Q: What does hybrid DFT (HSE06) give for AlGaS2Te [Imm2]?
A: The volume per atom is 26 Å³/atom.

Q: What does PET-MAD-S 1.6 (machine-learned potential) give for Ba2SnTe3 [C2/c]?
A: The volume per atom is 40 Å³/atom.

Q: What does DFT (PBEsol) give for TiRuNi3In3 [Amm2]?
A: The volume per atom is 15 Å³/atom.

Task: estimate the DFT (r2SCAN) result for Ge3Si4C5 [P3m1].
Answer: volume per atom 13 Å³/atom

Q: What does SOGGA11 give for Hf2TiBi [Cmcm]?
A: The volume per atom is 23 Å³/atom.

Task: estimate the rev-vdW-DF2 result for TiSn2PtSe8 [P2/m] (remark: doubtful: it relaxed to a cell whose proportions differ from the given one's by over 8%).
Answer: volume per atom 24 Å³/atom

Q: What does r2SCAN+rVV10 give for Ti6IrGa2 [P-62m]?
A: The volume per atom is 16 Å³/atom.

Q: What does DFT (PBEsol) give for AgCdGaTe2Se [Cc] ((100) biaxial strain, ε = +1.5%)?
A: The volume per atom is 30 Å³/atom.